Simulation summary

Task: estimate the HSE06 hybrid DFT result for host Hf-O bond close to the interface of an amorphous HfO2 film on amorphous In2O3 (1.5 Å into the amorphous HfO2 from interface 2, total charge 0, reaction: among the atoms of Hf-O + H2, a step that breaks In-O, In-O, In-O, In-O, In-O, O-Hf and H-H and forms In-O, In-O, In-O, In-O, In-O, In-O, In-O, O-H and O-H) (remark: one path at one site in one model; a more direct path may be much lower; an end point may not be fully relaxed; may include a change elsewhere in the stack; more than one step, with one saddle converged; not checked against measurements).
Answer: energy of the transition state relative to the neutral site alone and H2 in the gas 1.77 eV

Q: What does r2SCAN meta-GGA give for V_O near the a-HfO2/a-InGaZnO4 interface (0.7 Å into the amorphous HfO2 from interface 2, total charge 0, reaction: the O vacancy + H2 → 2 H on its cations) (remark: one path at one site in one model; a lower spin state wasn't relaxed; not checked against measurements)?
A: The energy of the transition state relative to the neutral site alone and H2 in the gas is 0.81 eV.

Q: What does HISS give for an O vacancy near the interface of SiO2 on relaxed Si0.25Ge0.75(001) (0.1 Å into the Si0.25Ge0.75 from interface 1, total charge 0, reaction: Si-Si + H2 → Si-H + H-Si) (remark: one path at one site in one model; not checked against measurements)?
A: The energy of the transition state relative to the neutral site alone and H2 in the gas is 2.42 eV and the energy of the final state relative to the neutral site alone and H2 in the gas is 0.44 eV.

Task: estimate the r2SCAN+rVV10 result for V_O near the a-HfO2/a-InGa3Zn2O8 interface (1.0 Å into the amorphous HfO2 from interface 1, total charge 0, reaction: the O vacancy + H2 → 2 H on its cations) (remark: one path at one site in one model; the H2 is bound to the site; not checked against measurements).
Answer: energy of the transition state relative to the neutral site alone and H2 in the gas -0.06 eV and energy of the final state relative to the neutral site alone and H2 in the gas -1.61 eV